First-principles data

LDA+SOC gives Sc2YAlN4 in P3m1 a conduction-band effective mass of 0.37 mₑ.
r2SCAN predicts that PbB2SnO6 in R-3 has a conduction-band effective mass of 0.52 mₑ.
PBEsol predicts that MgCdZnS3 in P3m1 has a conduction-band effective mass of 0.18 mₑ.
vdW-DF2 predicts that AgCuAl2Se4 in I-4 has a conduction-band effective mass of 0.09 mₑ.
PBEsol predicts that ordered Sc0.2In0.4Ga0.4N in R3m has a conduction-band effective mass of 0.14 mₑ.
TASK predicts that KLi2As in R-3m has a conduction-band effective mass of 0.33 mₑ.
mBJ predicts that BAl3P3As in Pmm2 has a conduction-band effective mass of 0.45 mₑ.
r2SCAN predicts that ordered Cd0.75Hg0.25Se0.5Te0.5 in P3m1 (remark: doubtful: the gap is so narrow that the bands may be inverted) has a conduction-band effective mass of 0.05 mₑ.
r2SCAN gives CsCa4As3 in P4/mmm a conduction-band effective mass of 0.46 mₑ.
HSE06 predicts that ordered Sn0.5Ge0.1Si0.4 in Imm2 has a conduction-band effective mass of 0.14 mₑ.
r2SCAN gives Ca2MgSe3 in P-3m1 a conduction-band effective mass of 0.43 mₑ.
mBJ predicts that Ga2AlP2Bi in I-4m2 has a conduction-band effective mass of 0.11 mₑ.
MS1 predicts that Sc3InS6 in R3 has a conduction-band effective mass of 0.82 mₑ.
r2SCAN+D3(BJ)-ATM gives SnPt3S8 in C2/m a conduction-band effective mass of 0.45 mₑ.
r2SCAN predicts that CsAuZnTe2 in Cmme (remark: doubtful) has a conduction-band effective mass of 0.31 mₑ.
r2SCAN predicts that CaCd2ZnS4 in R3m has a conduction-band effective mass of 0.20 mₑ.
TM gives BSiAsN4 in R3 a conduction-band effective mass of 0.65 mₑ.
LDA gives Ti2Pt2GaSb in I-42d (remark: doubtful) a conduction-band effective mass of 0.59 mₑ.
HISS predicts that BeCu2SnTe4 in I-4 (remark: doubtful) has a conduction-band effective mass of 0.22 mₑ.
HSE03 gives CaFe2S4 in I4/m (remark: doubtful) a conduction-band effective mass of 1.97 mₑ.
LDA gives ordered Mg0.25Cd0.25Zn0.5O in Pmm2 a conduction-band effective mass of 0.17 mₑ.
r2SCAN+D4 gives Sr3P2 in C2/m (remark: doubtful) a conduction-band effective mass of 0.26 mₑ.
mTASK gives CaCd2C3N6 in C2/m a conduction-band effective mass of 0.92 mₑ.
LDA+SOC predicts that LiLuSTe in P3m1 has a conduction-band effective mass of 0.67 mₑ.